First-principles data

PBEsol gives BiFeNaO₆Ti in R3 (remark: doubtful: the cell and its end members may not have kept one structure) an energy relative to the composition-weighted average of NaFe₂BiO₆ and NaTi₂BiO₆ in their R3 forms of 19.16 meV per atom.